First-principles data

According to transition-state theory on rev-vdW-DF2//r2SCAN+rVV10, the reaction C2H3O2* + H2 → AcOH + H* at a full inhibitor layer of acetic acid (bound by AcOH + OH* → C2H3O2* + H2O; 3.4 per nm²) on amorphous SiO$_2$ with 4.1×10¹⁴ OH/cm² (A = 1.45 nm², P = 10 Pa) (remark: r2SCAN+rVV10 missed its lab check on layers' densities and losses; one patch of a glass that a learned potential made; the slab has a lower form) has an Arrhenius activation energy referenced to the adsorbed state at 250 °C of 1.69 eV, a log10 k$_{fwd}$ (k$_{fwd}$ in s⁻¹, adsorbed reactant) at 250 °C of -6.3, a log10 of the back-reaction rate constant in s⁻¹ at 250 °C of 3.2 and a log10 of the reaction probability per surface collision at 250 °C of -19.0.